Computed values

trippkeite CuAs2O4
functional: r2SCAN+rVV10
remark: the highest polar mode's
TO phonon at Γ: 750 cm⁻¹

rock-salt NaI
functional: r2SCAN0
TO phonon at Γ: 115 cm⁻¹
experimental value: zone-centre TO phonon 115.7 cm⁻¹ (300 K)

delafossite GaCuO2 in R-3m
functional: revPBE+D3
remark: the highest polar mode's
TO phonon at Γ: 609 cm⁻¹

zinc-blende InP in F-43m
functional: RPBE
TO phonon at Γ: 276 cm⁻¹
experimental value: zone-centre TO phonon 304 cm⁻¹ (300 K, Raman)

zinc-blende HgTe
functional: r2SCANh
TO phonon at Γ: 102 cm⁻¹
experimental value: zone-centre TO phonon 116 cm⁻¹

GdFeO3 in Pnma
functional: PBE+U
remark: the highest polar mode's
TO phonon at Γ: 508 cm⁻¹

Al2MgO4 spinel
functional: HSEsol
remark: the highest polar mode's
TO phonon at Γ: 689 cm⁻¹

rhombohedral CrBr3
functional: PBEsol
remark: the highest polar mode's
TO phonon at Γ: 302 cm⁻¹